Simulation summary

La3Cu2Sn7 (space group Cmmm) by r2SCAN meta-GGA -> Fermi-level density of states g(EF) in the presence of SOC 0.41 per eV per atom
LiS8Tl3Zr3 (space group #166) by HSE06 hybrid DFT -> calculated smallest direct gap 1.40 eV, calculated Eg (with SOC) 1.37 eV, calculated SOC-corrected minimum direct gap 1.37 eV
AmFr4O4 (space group #12) by r²SCAN+rVV10 -> electron effective mass 4.30 m0
perovskite neodymium manganite by r²SCAN+U -> enthalpy of formation -2.97 eV/atom